Computed values

Formula  Space group  Theory  Position of the strongest Raman peak above 50 cm⁻¹ [cm⁻¹]  Raman efficiency of the most intense line above 50 cm⁻¹ [10⁻⁹ per cm and steradian]  Raman efficiency summed over all non-longitudinal modes above 50 cm⁻¹ [10⁻⁹ per cm and steradian]  Raman peak area ratio A_strongest/A_total for non-LO modes above 50 cm⁻¹ [%]  Maximum phonon frequency ω_max at the Gamma point (no NAC) [cm⁻¹]
(PH2Cl)(PCl3)(POCl3)·H2O  P1  r2SCAN+D4  483  86.1  826.6  10  3572